{"formula": "In-Ga-Zn oxide (amorphous, 2:3:1 metal atomic ratio)", "case": "O atom (neighbours Ga at 1.84 Å (which has 4 O), Ga at 2.06 Å (5 O), In at 2.38 Å (6 O), In at 2.45 Å (6 O); 2.3 Å from the defect) at an O vacancy with one H 5.5 Å away (charge +1; as H on metal; the missing O was bonded to 1 In and 2 Ga; the metals nearest to the vacant site are Ga at 1.8 Å, Ga at 2.1 Å, In at 2.3 Å, Ga at 2.8 Å and Ga at 3.3 Å)", "xc": "HSE06 on r²SCAN geometries", "remark": "such values missed their lab check; a learned potential made the glass", "nuclear quadrupole coupling constant C_Q of ¹⁷O [MHz]": -3.48, "EFG asymmetry parameter η": 0.38}
{"formula": "cubic boron arsenide", "sg": "No. 216", "case": "[100] compression with full transverse and shear relaxation", "xc": "DFT-r2SCAN", "relative volume change at 12% compressive strain [%]": -5.9, "relative volume change at 14% compressive strain [%]": -6.6, "relative volume change at 16% compressive strain [%]": -7.2, "relative volume change at 18% compressive strain [%]": -7.8, "relative volume change at 20% compressive strain [%]": -8.4, "relative volume change at 22% compressive strain [%]": -8.9}
{"formula": "pristine (111) facet of Rh", "case": "ordered monolayer of the sulfonic acid C18H38O3S (R-SO3H → RSO3* + ½ H2, R = octadecyl), coverage 4.02 molecules nm⁻², 1 per surface cell", "xc": "rev-vdW-DF2", "remark": "not checked against measurements", "per-molecule reaction energy ΔE_r (from the uncoated surface and gaseous reactant, ΔE_r < 0 favorable) [eV]": -2.60, "energy change per unit area on reaction of the gas with the uncoated surface (negative if energy is released) [eV/nm²]": -10.4, "Φ_bare [eV]": 5.47}
{"formula": "diamond-cubic germanium", "case": "Ag on a lattice site (Ag_Ge), lowest-energy configuration for each charge state", "xc": "DD-r²SCAN", "remark": "the spin is unsure", "lowest principal value of the force dipole tensor at defect charge q = +1, Fermi level at the top of the valence band (positive when it dilates the crystal) [eV]": -1.5, "P_2 (principal elastic dipole components ordered P_1 ≤ P_2 ≤ P_3, positive = expansive), q = +1, E_F = E_VBM [eV]": -1.5, "maximum eigenvalue of the elastic dipole tensor P_ij for q = +1 and E_F = E_VBM (positive = expansive) [eV]": 10.4}